Calculated properties

formula  space group  system  functional  result
LaPtAuAl5  No. 44  -  PET-OMat-S (machine-learned potential)  enthalpy of formation -0.71 eV/atom
Ir7Rh3  C2/m  (010) surface, 3.8 Å film  HSE03  calculated band gap E_g 0.00 eV
Pd10ZnCuBi2  No. 139  -  DFT (PBEsol)  electronic DOS in a window of about ±0.4 eV centered on the Fermi energy 0.665 states/eV per atom; enthalpy of mixing ΔH_mix from the P4/mmm end members Pd5ZnBi and Pd5CuBi 3.107 meV per atom
In2AlGaNAs3  Aem2  -  DFT (PBEsol)  average volume per atom 21.7 A^3/atom
CuAu2Te4  No. 12  -  HSE06 hybrid DFT  electronic DOS in a window of about ±0.4 eV centered on the Fermi energy 0.422 states/eV per atom
MgAs2P2  No. 14  -  r2SCAN+rVV10  hole effective mass m_h* harmonically averaged over directions 0.297 m_e; optical transition energy (median) 4.343 eV
Ta2Zn3Al3  No. 47  Al_Ta[0] defect, supercell size: 32 atoms, reference: pure elements  PET-OMat-S (machine-learned potential)  defect formation enthalpy ΔH_f 1.13 eV
La3Te2S  No. 164  V_S[0] defect, cell size N_atoms = 24  vdW-DF-C09  electronic DOS in a window of about ±0.4 eV centered on the Fermi energy 0.696 states/eV per atom
HfTi2Pt4Sb4  No. 121  Zr_Ti defect, site fraction 1/8  HISS  calculated widest band gap in the vicinity of the Fermi level 1.487 eV; calculated energy gap between occupied and unoccupied states 1.487 eV
Sn5Ge5Si2  Pm  Sb substituting for Ge (next to 2 Ge and 2 Sn), 1 in 10  DFT (PBEsol)  electronic DOS in a window of about ±0.4 eV centered on the Fermi energy 0.184 states/eV per atom
Ca2AuGa  P4/mmm  -  r2SCAN meta-GGA  electronic DOS in a window of about ±0.2 eV centered on the Fermi energy 0.530 states/eV per atom; arithmetic mean of the Voigt and Reuss shear moduli 24.30 GPa; aggregate Young's modulus Y (VRH) 62.32 GPa; elastic modulus C11 72.33 GPa; elastic modulus C12 34.33 GPa; elastic modulus C13 39.46 GPa
Sc5AuAl4  P4/mmm  (101) surface, 9.9 Å film  BEEF-vdW  calculated band gap E_g 0.00 eV
K2AuSb  No. 63  Mg_Au defect, site fraction 1/8  HSE06 hybrid DFT  calculated widest band gap in the vicinity of the Fermi level 1.186 eV; calculated energy gap between occupied and unoccupied states 0.000 eV
Ti3WCu2  P4/mmm  Pd substituting for Cu, 25% Pd  HSE06 hybrid DFT  electronic DOS in a window of about ±0.4 eV centered on the Fermi energy 0.773 states/eV per atom
Y3Ni2CuAl3  -  (10-10) thin film, ~12 Å thick, indexed on the ordered crystal's axes, outermost Y replaced by Sc  DFT (PBEsol)  electronic DOS in a window of about ±0.2 eV centered on the Fermi energy 0.807 states/eV per atom
CrIr5  Cmmm  (010) surface, 5.7 Å film  MACE-MPA-0 (machine-learned potential)  γ_surf 2.70 J/m²
In2GaAl3Sb6  No. 156  -  HSE06 hybrid DFT  calculated widest band gap in the vicinity of the Fermi level 0.688 eV; calculated energy gap between occupied and unoccupied states 0.688 eV
ordered In0.875Ga0.125P0.625As0.375  No. 156  V_P[0] defect (site 2 of 5), cell size N_atoms = 48  M05  maximum atom-resolved spin moment 0.080 Bohr magnetons
LaYAsSb  No. 160  Sb_As[0] defect, supercell size: 28 atoms, reference: pure elements  r2SCAN meta-GGA  defect formation enthalpy ΔH_f 0.79 eV
ordered KSn2Se2.5S1.5  No. 1  -  HSE06 hybrid DFT  enthalpy of formation -0.68 eV/atom
PtSSe  R-3m  sheet, 2 layers  rVV10  valence band maximum below the vacuum level 6.25 eV
Tl2CrFI3  No. 71  -  r2SCAN meta-GGA  electronic DOS in a window of about ±0.4 eV centered on the Fermi energy 0.123 states/eV per atom; electron spin polarization in an energy window around E_F 99.00 %; maximum atom-resolved spin moment 3.316 Bohr magnetons
Sc2In2Al3N7  No. 166  -  TASK  calculated widest band gap in the vicinity of the Fermi level 2.254 eV; calculated energy gap between occupied and unoccupied states 2.254 eV
MgCdZn4O6  No. 143  Ga_Zn defect (site 1 of 2), site fraction 1/12  r2SCAN meta-GGA  ΔE_sub -0.31 eV